{"compound": "antiparallel bilayer of MoSe2 in AbA CbC stacking", "system": "sites lettered from the bottom, anions in capitals", "method": "RPA@PBEsol on r2SCAN+rVV10 geometries", "remark": "not checked against measurements; sensitive to the layer spacing, which this method didn't relax", "ΔE_tot w.r.t. AbA BaB stacking [meV per unit cell]": 20.70}
{"compound": "dissociation of CuO(acac)* into Cu(acac)* and O* on Cu(111)", "system": "acac: acetylacetonate", "method": "optB88-vdW//rev-vdW-DF2", "remark": "the same calculation in rev-vdW-DF2 missed its lab check; the saddle has no imaginary mode on a rigid slab", "energy barrier for the surface reaction from the adsorbed initial state [eV]": 0.43}
{"compound": "[In(C2H3O2)(H2O)5]²⁺(aq)", "system": "octahedral, singlet, ligand bound by 1 carboxyl O; ligand, in any protonation state: acetate", "method": "ωB97M-V/SMD//B3LYP-D4 with no outer waters", "IAO partial charge of In [e]": 1.71, "intrinsic atomic orbital charge on the acetate ligand [e]": -0.57, "mean IAO charge of the aqua ligands [e]": 0.17, "IAO partial charge of the most positively charged hydrogen atom [e]": 0.448}
{"compound": "SiO2 on Si(111)", "system": "Si atom (bonded to 1 H at 1.52 Å, 1 O at 1.69 Å and 3 Si at 2.36 to 2.49 Å; bonded to the added H; 0.4 Å into the Si from the interface) at interstitial H (charge -1; 0.6 Å into the amorphous SiO2 from the interface) in a stack", "method": "HSE06 ΔSCF", "remark": "atoms' shifts narrowly missed their lab check; one small model of the interface; a lower structure may be missing; the frozen core made Si's shifts 12% too large in test molecules", "ΔEB(Si 2p) relative to the same atom in the defect-free system [eV]": -0.88}
{"compound": "a 4-layer stack of WS2 in AbA BcB CaC AbA stacking", "system": "sites lettered from the bottom, anions in capitals, in an applied vertical field D/ε0, positive upward, atoms held fixed", "method": "rev-vdW-DF2", "remark": "not checked against measurements", "αzz/ε_0 (out-of-plane electronic polarizability per area, from the slope of potential step vs. field) [Å]": 20.80}
{"compound": "Ba-doped polar orthorhombic HfO2 (Pca2₁) with Ba on 3.12% of cation sites and charge-compensating vacancies on 1.56% of O sites", "system": "(001) film at -2% biaxial strain, one quasi-random Hf31BaO63 cell, lowest unconstrained path found for polarization reversal in 32 formula units", "method": "r2SCAN", "remark": "not checked against measurements; the path passes a structure below both polar states", "ferroelectric switching barrier [meV per formula unit]": 30.9}
{"compound": "Cl substituting for Al at the Σ3 (111)[1-10] symmetric tilt grain boundary in CsCl-type RuAl", "system": "6.49 solute atoms per nm²", "method": "PBEsol + Landauer transport", "remark": "the same calculation in r2SCAN missed its lab check on pure metals' clean boundaries; the solute changed the boundary's structure; may not be converged", "solute-induced increase in specific grain boundary resistance [fΩ m²]": 0.46, "AR [fΩ m²]": 1.96, "⟨R⟩, average electron reflection probability [%]": 73.1, "ballistic Landauer conductance per unit area [×10¹⁵ S/m²]": 0.3726}
{"compound": "substitutional W at a site 1.2 Å below the Rh(110) surface", "method": "r2SCAN+rVV10 on rescaled rev-vdW-DF2 geometries", "remark": "the same calculation in rev-vdW-DF2 missed its lab check on pure metals", "W-for-Rh substitution energy vs. solid tungsten and rhodium [eV]": -1.32, "impurity segregation energy, E(this site) − E(same site type 5.2 Å deep) [eV]": -0.23}
{"compound": "Ge dangling bond (backed by two Si and one Ge) with added H near the interface of SiO2 on relaxed Si0.5Ge0.5(001)", "system": "0.5 Å into the Si0.5Ge0.5 from interface 2", "method": "HISS", "remark": "one site in one model; shallow levels aren't counted; a lower structure may be missing", "q (E_VBM ≤ EF ≤ E_CBM, Si0.5Ge0.5) [e]": 0.00}
{"compound": "a-In–Ga–Zn–O with cation ratio In:Ga:Zn = 1:1:4", "system": "O atom (bonded to 2 In and 2 Zn; 3.98 Å from the defect) at interstitial H (charge -1; as H on metal; nearest metals Ga at 1.6 Å, Zn at 2.6 Å, Zn at 2.9 Å, Zn at 3.0 Å and Zn at 3.0 Å)", "method": "HSE06 on r2SCAN geometries", "remark": "such values missed their lab check; a learned potential made the glass; usually not the lowest form at this charge", "¹⁷O NMR quadrupolar coupling parameter C_Q [MHz]": -3.93}
{"compound": "PF3 adsorbed on Ni/Si-terminated NiSi(111) precovered with 13.0 Si per nm²", "system": "1.54 nm² cell", "method": "RPBE//rev-vdW-DF2", "remark": "the same calculation in rev-vdW-DF2 missed its lab check on clean surfaces; the search may have missed a lower arrangement of the layer", "binding energy to the surface (negative if bound) [eV]": 0.26}
{"compound": "zinc-blende AlP", "system": "arsenic-for-aluminum substitution, neutral", "method": "HSE06 (partly with r2SCAN force constants) + T-matrix", "remark": "not checked against measurements; from a small supercell, whose images affect the defect strongly", "frequency of resonant phonon scattering [THz]": 2.4}
{"compound": "diffusion of H toward the bulk at the Co/Si-terminated CoSi2(110) surface", "system": "1.2 H atoms/nm², from its most stable site on the surface to that up to 2.15 Å deep, no tunneling", "method": "RPBE + harmonic transition-state theory on rescaled rev-vdW-DF2 geometries and vibrations", "remark": "not checked against measurements", "log₁₀(k/s⁻¹) at 200 °C": 2.0, "log₁₀(k/s⁻¹) at 300 °C": 3.9, "log₁₀(k/s⁻¹) at 400 °C": 5.3}
{"compound": "gaseous SnCl2(thf)⁺", "system": "doublet, cation of: dichloro(tetrahydrofuran)tin", "method": "ωB97X-D3(BJ)", "Hirshfeld atomic charge of Sn [e]": 0.68, "Hirshfeld charge on each Cl atom [e]": -0.07, "Hirshfeld charge on the tetrahydrofuran ligand [e]": 0.45, "Hirshfeld spin on Sn": 0.58, "Hirshfeld spin population on each Cl atom": 0.18, "Hirshfeld spin population on the tetrahydrofuran ligand": 0.06}
{"compound": "HCl adsorption on the pristine WC(0001) slab with W termination", "system": "coverage 1.14 per nm², intact", "method": "r2SCAN+rVV10", "remark": "at best metastable, as a reacted form is lower in r2SCAN+rVV10", "adsorption-induced deformation energy of the surface [eV]": 0.03, "adsorbate preparation energy [eV]": 0.00, "ΔE_int of the deformed adsorbate and slab [eV]": -0.44, "ΔEc,nl on adsorption (nonlocal dispersion term) [eV]": -0.18, "change in zero-point energy upon adsorption [eV]": 0.04, "maximum harmonic frequency of the adsorbate [cm^-1]": 2781}
{"compound": "amorphous SiO2 with 4.1 OH per 100 Å² of surface", "system": "tris(cyclopentadienyl)lanthanum adsorbed, 1.45 nm² cell", "method": "transition-state theory on HSE06-D3(BJ)//r2SCAN+rVV10", "remark": "not checked against measurements; one patch of a glass that a learned potential made; the slab has a lower form", "activation energy for molecular desorption from the Arrhenius equation at 250 °C [eV]": 1.49, "log10[k_des,mol (s⁻¹)] at 150 °C": 0.2, "log10[k_des,mol (s⁻¹)] at 250 °C": 3.6, "log10[k_des,mol (s⁻¹)] at 350 °C": 5.9, "log10[k_des,mol (s⁻¹)] at 450 °C": 7.5}